We ran r2SCAN+rVV10 on C₁₈H₂₆N₄O₁₀S₂ (P1̄) and found that its number of 2p electrons per nitrogen atom in filled states is 3.6, its DOS-weighted average of E − E_VBM over occupied N 2p states is -6.06 eV, its number of 3p electrons per sulfur atom in filled states is 1.3 and its DOS-weighted average of E − E_VBM over occupied S 3p states is -6.95 eV.
We ran r²SCAN on La2Cu7Ga3 (P2/m) and found that its number of 4s electrons per gallium atom in filled states is 1.2, its centre of gravity of the occupied Ga 4s states with respect to the Fermi energy is -6.69 eV, its number of 4p electrons per gallium atom in filled states is 2.6 and its centre of gravity of the occupied Ga 4p states with respect to the Fermi energy is -3.12 eV.
We ran r²SCAN on VCrFeSi (F-43m) and found that its number of 3p electrons per silicon atom in filled states is 3.1 and its centre of gravity of the occupied Si 3p states with respect to the Fermi energy is -4.65 eV.
We ran r2SCAN+rVV10 on Np₂BaK₂S₇ (I4/mmm) and found that its number of 3p electrons per potassium atom in filled states is 6.0, its DOS-weighted average of E − E_VBM over occupied K 3p states is -13.45 eV, its number of 5p electrons per barium atom in filled states is 6.0, its DOS-weighted average of E − E_VBM over occupied Ba 5p states is -13.10 eV, its number of 6d electrons per neptunium atom in filled states is 2.7 and its number of 5f electrons per neptunium atom in filled states is 3.9.
When Sn₂CuRh₄Y (R3̄m) is calculated with r²SCAN, the number of 5s electrons per tin atom in filled states is 1.3, the centre of gravity of the occupied Sn 5s states with respect to the Fermi energy is -8.64 eV, the number of 5p electrons per tin atom in filled states is 2.6 and the centre of gravity of the occupied Sn 5p states with respect to the Fermi energy is -4.11 eV.
We ran r2SCAN+rVV10 on C₂₈H₃₂Cl₂MnN₈O₂ (P1̄) and found that its number of 2p electrons per nitrogen atom in filled states is 3.3, its DOS-weighted average of E − E_VBM over occupied N 2p states is -6.23 eV, its number of 1s electrons per hydrogen atom in filled states is 0.6, its DOS-weighted average of E − E_VBM over occupied H 1s states is -7.58 eV, its number of 3d electrons per manganese atom in filled states is 5.2 and its DOS-weighted average of E − E_VBM over occupied Mn 3d states is -1.97 eV.
We ran r²SCAN on Rh₄La₂CaSb₃ (P4̄m2) and found that its number of 5s electrons per antimony atom in filled states is 1.5, its centre of gravity of the occupied Sb 5s states with respect to the Fermi energy is -10.16 eV, its number of 5p electrons per antimony atom in filled states is 3.5 and its centre of gravity of the occupied Sb 5p states with respect to the Fermi energy is -3.65 eV.
When AcAl3(BO3)4 (R32) is calculated with r²SCAN, the number of 3p electrons per aluminum atom in filled states is 0.7, the DOS-weighted average of E − E_VBM over occupied Al 3p states is -4.84 eV, the number of 6d electrons per actinium atom in filled states is 1.0, the DOS-weighted average of E − E_VBM over occupied Ac 6d states is -3.47 eV, the number of 5f electrons per actinium atom in filled states is 0.4 and the DOS-weighted average of E − E_VBM over occupied Ac 5f states is -3.03 eV.